formula  symmetry  system  theory  surface energy σ [J m-2]
LaCuSb2  #129  (1 0 3) slab  DFT-PBEsol  0.89